Simulation summary

Calculations on tetragonal ScGaAl2P4 [P4/mmm] with r2SCAN yield a volume of 17 Å³/atom. Calculations on rhombohedral SbGaPAs [R3m] with r2SCAN+D3(BJ) yield a calculated band gap of 0.0 eV. With r2SCAN+D3(BJ), we obtain for Pt2TeSe3 [P2/m] (-1% biaxial strain in the (001) plane) an energy relative to the unstrained cell of 2.001 meV/atom and a mean in-plane stress, positive in tension of -1.513 GPa. Calculations on Zr2As3PS12 [Pm] (+0.75% shear strain between [001] and [010]) with PBE (remark: without LO-TO splitting) yield a highest zone-center phonon of 607 cm-1.